DFT results

DFT-r2SCAN run on near-interfacial V_O defect with one F atom added, a-SiO₂ on a-InGaZnO₄, model #2, 5.7 angstroms inside the SiO₂ (amorphous) from interface 1 (remark: one site in one model; not checked against measurements) finished: passivation reaction energy (negative if exothermic) exchanging atoms with F2 molecules (Fermi level at mid-gap of amorphous InGaZnO4) = -5.07 eV, passivation reaction energy (negative if exothermic) from HF, releasing 1/2 H2 (Fermi level at mid-gap of amorphous InGaZnO4) = -2.25 eV